Computed values

Within LDA on r²SCAN+rVV10 geometries, an unsupported (001) nanosheet comprising 6 cationic layers of orthorhombic Pbcn-HfO₂ (indices for (a, b, c) = (4.9, 5.7, 5.2) Å, 1 H₂O(ads) per 28 Å² on each side) (remark: the same calculation in r2SCAN+rVV10 missed its lab check) is found to have a specific surface energy (mean of both faces, relative to the crystal and free H2O at 0 K) of 0.65 J m-2 and a ΔE per adsorbed H₂O with respect to the clean film (negative when adsorption is favored) of -2.125 eV.

Within optB88-vdW//rev-vdW-DF2, the orthorhombic titanium disilicide (111) surface [Fddd] (outer planes as cut: Ti/Ti/Si/Si at depths of 0.0/0.9/1.3/2.2 Å, axes: 4.8 × 8.3 × 8.5 Å) (remark: not checked against measurements; in this method the crystal is unstable against its neighbouring phases) is found to have a specific surface energy (at mid-range chemical potentials) of 3.27 J m-2.

a free-standing (001) film of 6 cation layers cut from polar orthorhombic (Pca21) Hf0.5Zr0.5O2 (polar axis c, Hf and Zr in alternate planes, with 1 × (O replaced by N on the positive face and O replaced by F on the negative face) per 26 Å² cell) was studied in r²SCAN+rVV10 (remark: not checked against measurements), where its specific surface energy (mean of both faces, relative to the crystal and free HF and NH3 and H2O at 0 K) equals 2.54 J m-2, its energy relative to the bulk monoclinic (P21/c) phase and free HF and NH3 and H2O at 0 K equals 738.8 meV per cation, its ΔE_bulk of the parent phase relative to the m-phase (P21/c) equals 39.3 meV per cation and its ΔE_vac (P+ surface minus P− surface) equals 0.43 eV.

Within LDA on r²SCAN+rVV10 geometries, a free-standing (100)-oriented anatase TiO₂ film (I41/amd, 4 cation layers thick) (clean slab) (remark: not checked against measurements) is found to have a specific surface energy (mean of both faces) of 0.83 J m-2 and an absolute vacuum-level difference between the two surfaces of 0.00 eV.

an unsupported 4-cation-layer (101) slab cleaved from ferroelectric o-ZrO₂ (Pca21) (polarization along the c axis, (1×2) surface cell, 1 O²⁻ added to the positive side and 1 removed from the negative side per 74 Å²) was studied in r²SCAN+rVV10 (remark: not checked against measurements; it may have no barrier to the lower form; only metastable), where its specific surface energy (mean of both faces) equals 1.91 J m-2, its ΔE_tot w.r.t. the bulk P21/c phase equals 1142.4 meV per cation, its E(film with charges on its faces) − E(bare film), per charge pair equals -0.506 eV, its energy relative to the most stable structure found for this film equals 53 meV per cation, its ΔE_vac (P+ surface minus P− surface) equals -0.03 eV and its change in ionization potential relative to the bare film (from the bulk VBM, averaged over both surfaces) equals 0.53 eV.

a free-standing (10-10) film of 2 cation layers cut from wurtzite (P63mc) AlN (bare) was studied in r²SCAN+rVV10 (remark: not checked against measurements; it may have no barrier to the lower form; only metastable), where its specific surface energy (mean of both faces) equals 2.47 J m-2, its energy above the bulk wurtzite phase (P63mc) equals 1186.8 meV per cation, its energy relative to the most stable structure found for this film equals 74 meV per cation and its absolute vacuum-level difference between the two surfaces equals 0.00 eV.

Within LDA on rescaled PBEsol geometries, the nickel disilicide (113) surface (structure: fluorite (C1), reconstruction: none, vicinal to: (111), terrace termination: full Si-Ni-Si layer, edge termination: second lowest in PBEsol energy at mid-range μ, least coordinated atom: Si (CN 5), Si surplus over bulk and terraces: 1 per period) (remark: not checked against measurements) is found to have a specific surface energy (chemical potentials midway between the pure elements' limits) of 1.81 J m-2.

the orthorhombic iridium monosilicide (101) surface [Pnma] (outer planes as cut: Si/Ir2/Ir2/Si at depths of 0.0/0.2/1.9/2.1 Å, axes: 5.6 × 3.3 × 6.3 Å) was studied in optB88-vdW//rev-vdW-DF2 (remark: not checked against measurements), where its specific surface energy (at mid-range chemical potentials) equals 2.82 J m-2.